{"formula": "InGa2Al2N5", "sg": "I4mm", "case": "neutral In vacancy, 50-atom cell, from the pure elements", "xc": "PBEsol", "E_form [eV]": 3.2}